DFT results

HSE06 predicts that Te_S + V_S (same atomic plane) in a free-standing 2H-WS₂ ML has a favored charge state with the Fermi energy at the gap centre of 0.00 e, an upper limit of the stable charge-state range of 0.00 e and a most negative stable charge state of -1 e.

dielectric-dependent range-separated hybrid r2SCAN gives an adatom of Sn on free-standing monolayer InSe (remark: a further charge may be stable) a favored charge state with the Fermi energy at the gap centre of 1 e, an upper limit of the stable charge-state range of 2 e and a most negative stable charge state of -1 e.